Calculated properties

Formula; Space group; System; Functional; Remark; Lattice thermal conductivity at 200 K [W/(m K)]; Lattice thermal conductivity at 400 K [W/(m K)]; Lattice thermal conductivity at 600 K [W/(m K)]
diamond cubic elemental silicon; -; Al on a lattice site (Al_Si), charge state -1, free-carrier scattering neglected, defect concentration 1 × 10²⁰ cm⁻³; PBEsol (partly with r²SCAN force constants) + T-matrix and Boltzmann transport; the same calculation in r2SCAN missed its lab check on dopants that give free carriers; 180; 77.5; 49.3
alpha-aluminum(III) oxide; R-3c; P in an interstitial position (P_i), q = +3, defect density 1×10²⁰ cm⁻³, without phonon-carrier scattering, orientational average; PBEsol (partly with r²SCAN force constants) + T-matrix and Boltzmann transport; "the same calculation in r2SCAN missed its lab check on dopants that give free carriers; the defect's scattering is probably a little low"; 42.0; 19.3; 13.4
zinc blende gallium(III) antimonide; F-43m; Si dopant on a Ga site (Si_Ga), charge state +1, free-carrier scattering neglected, defect concentration 1 × 10²⁰ cm⁻³; r²SCAN + T-matrix and Boltzmann transport; "this method missed its lab check on dopants that give free carriers; the defect's scattering is probably a little low"; 47.0; 22.7; 14.2
rhombohedral IGZO (ZnInGaO4); R3m; Fe dopant on an In site (Fe_In), modeled as ordered, 1 x 10^20 defects per cm^3 of charge +2 and 3 unpaired spins, ignoring phonon scattering by free carriers, mean over all directions; HSE06 (partly with r²SCAN force constants) + T-matrix and Boltzmann transport; "the same calculation in r2SCAN missed its lab check on dopants that give free carriers; the defect's scattering is probably a little low; leaves out scattering by the defect's spin or reorientation; the change in the bonds probably reaches beyond the atoms calculated; the real, disordered material conducts heat much less well"; 33.2; 15.2; 9.97
diamond (carbon); -; Fe on a lattice site (Fe_C), neutral defects at 1e20 cm⁻³; PBEsol (partly with r²SCAN force constants) + T-matrix and Boltzmann transport; "the same calculation in r2SCAN missed its lab check; from a small supercell, whose images affect the defect strongly"; 1080; 536; 448
zinc blende boron nitride; -; Be dopant on a B site (Be_B), charge state -1, free-carrier scattering neglected, defect concentration 1 × 10²⁰ cm⁻³; PBEsol (partly with r²SCAN force constants) + T-matrix and Boltzmann transport; "the same calculation in r2SCAN missed its lab check on dopants that give free carriers; the defect's scattering is probably a little low"; 1480; 552; 394
wurtzite aluminium nitride; P6_3mc; B dopant on an Al site (B_Al), uncharged defects at 1E20/cm3, mean over crystal directions; HSE06 (partly with r²SCAN force constants) + T-matrix and Boltzmann transport; the same calculation in r2SCAN missed its lab check; 469; 179; 113
cubic gallium monophosphide; -; Hf dopant on a Ga site (Hf_Ga), charge state +1, free-carrier scattering neglected, defect concentration 1 × 10²⁰ cm⁻³; PBEsol (partly with r²SCAN force constants) + T-matrix and Boltzmann transport; "the same calculation in r2SCAN missed its lab check on dopants that give free carriers; the defect's scattering is probably a little low; from a small supercell, whose images affect the defect strongly"; 39.8; 22.7; 16.4
3C-carborundum; -; Fe dopant on a C site (Fe_C), charge state +1, 1 unpaired electron, off-center Fe, resembling a vacancy-interstitial pair, phonon-carrier scattering neglected, defect concentration 1×10²⁰ cm⁻³; HSE06 (partly with r²SCAN force constants) + T-matrix and Boltzmann transport; "the same calculation in r2SCAN missed its lab check on dopants that give free carriers; the defect's scattering is probably a little low; leaves out scattering by the defect's spin or reorientation; may not be converged in the phonon mesh; from a small supercell, whose images affect the defect strongly"; 240; 145; 108
cubic BAs; F-43m; F on As's site, charge +1, 1 unpaired electron, F relaxed off the site, no free-carrier scattering, 1e20 defects/cm³; r²SCAN + T-matrix and Boltzmann transport; "this method missed its lab check on dopants that give free carriers; leaves out scattering by the defect's spin or reorientation"; 124; 77.0; 61.9
zinc-blende GaAs; F-43m; Ag on Ga's site, charge -2, no free-carrier scattering, 1e20 defects/cm³; r²SCAN + T-matrix and Boltzmann transport; "this method missed its lab check on dopants that give free carriers; the defect's scattering is probably a little low"; 33.7; 18.9; 13.2
B4 zinc monoxide; -; Ni dopant on a Zn site (Ni_Zn), defect conc. 1E20/cm3, q = +1, 3 unpaired e⁻, directional avg., excl. free-carrier scattering; r²SCAN + T-matrix and Boltzmann transport; "this method missed its lab check on dopants that give free carriers; the defect's scattering is probably a little low; leaves out scattering by the defect's spin or reorientation"; 73.2; 31.2; 19.0
wurtzite GaN; P63mc; As on N's site, charge +1, 1 unpaired electron, no free-carrier scattering, 1e20 defects/cm³, averaged over directions; r²SCAN + T-matrix and Boltzmann transport; "this method missed its lab check on dopants that give free carriers; the defect's scattering is probably a little low; leaves out scattering by the defect's spin or reorientation; rough, as its electronic state depends on the k-points; sensitive to a small gap between the defect's levels"; 122; 72.8; 54.9
beta-trisilicon tetranitride; -; O in an interstitial position (O_i), uncharged defects at 1E20/cm3, mean over crystal directions; r²SCAN + T-matrix and Boltzmann transport; "this method missed its lab check; this method makes the pure crystal's conductivity far too high"; 216; 99.3; 65.2
MgO; Fm-3m; Be on Mg's site, neutral, Be relaxed off the site, 1e20 defects/cm³; HSE06 (partly with r²SCAN force constants) + T-matrix and Boltzmann transport; the same calculation in r2SCAN missed its lab check; 68.0; 33.4; 21.8
zinc blende aluminium arsenide; -; F dopant on an As site (F_As), q = 0, F displaced into an interstitial–vacancy-like geometry, n_def = 1 × 10²⁰ cm⁻³; PBEsol (partly with r²SCAN force constants) + T-matrix and Boltzmann transport; the same calculation in r2SCAN missed its lab check; 32.1; 19.6; 14.4
germanium-I; -; Li on a lattice site (Li_Ge), charge state -1, 2 unpaired electrons, free-carrier scattering neglected, defect concentration 1 × 10²⁰ cm⁻³; HSE06 (partly with r²SCAN force constants) + T-matrix and Boltzmann transport; "the same calculation in r2SCAN missed its lab check on dopants that give free carriers; leaves out scattering by the defect's spin or reorientation; rough, as its electronic state depends on the k-points; rough, as an atom is too loosely held to be harmonic"; 31.3; 20.3; 15.4
monoclinic HfO2; P21/c; Si on Hf's site, charge -2, no free-carrier scattering, 1e20 defects/cm³, averaged over directions; PBEsol (partly with r²SCAN force constants) + T-matrix and Boltzmann transport; "the same calculation in r2SCAN missed its lab check on dopants that give free carriers; the defect's scattering is probably a little low; the host's anharmonic force constants fit less well than usual"; 16.0; 8.29; 5.79
beta-gallium sesquioxide; C2/m; Sn dopant on a Ga site (Sn_Ga), octahedral Ga site, +1 charge state, free-carrier scattering neglected, defect concentration 1×10²⁰ cm⁻³, directionally averaged; r²SCAN + T-matrix and Boltzmann transport; "this method missed its lab check on dopants that give free carriers; the defect's scattering is probably a little low"; 28.7; 12.8; 8.34
zinc blende aluminium antimonide; -; aluminum vacancies, charge state -3, free-carrier scattering neglected, defect concentration 1 × 10²⁰ cm⁻³; HSE06 (partly with r²SCAN force constants) + T-matrix and Boltzmann transport; "the same calculation in r2SCAN missed its lab check on dopants that give free carriers; the defect's scattering is probably a little low; the change in the bonds probably reaches beyond the atoms calculated; from a small supercell, whose images affect the defect strongly; a lower structure may have been missed; this charge state may not be the stable one"; 24.5; 15.5; 11.8
zinc blende indium monophosphide; F-43m; Ge dopant on an In site (Ge_In), charge state +1, free-carrier scattering neglected, defect concentration 1 × 10²⁰ cm⁻³; PBEsol (partly with r²SCAN force constants) + T-matrix and Boltzmann transport; "the same calculation in r2SCAN missed its lab check on dopants that give free carriers; the defect's scattering is probably a little low"; 45.7; 22.9; 14.4
zinc-blende BP; F-43m; interstitial Mg, charge +2, no free-carrier scattering, 1e20 defects/cm³; r²SCAN + T-matrix and Boltzmann transport; this method missed its lab check on dopants that give free carriers; 402; 180; 125
tetragonal germanium(IV) oxide; -; Al dopant on a Ge site (Al_Ge), q = -1, defect density 1×10²⁰ cm⁻³, without phonon-carrier scattering, orientational average; HSE06 (partly with r²SCAN force constants) + T-matrix and Boltzmann transport; "the same calculation in r2SCAN missed its lab check on dopants that give free carriers; the defect's scattering is probably a little low"; 83.8; 34.5; 21.9
zinc blende Ge0.5Si0.5; -; Se dopant on a Ge site (Se_Ge), ordered cell, defect charge +2, defect density 1e20 cm⁻³, scattering by free carriers not included; HSE06 (partly with r²SCAN force constants) + T-matrix and Boltzmann transport; "the same calculation in r2SCAN missed its lab check on dopants that give free carriers; from a small supercell, whose images affect the defect strongly; the real, disordered material conducts heat much less well"; 144; 77.9; 53.8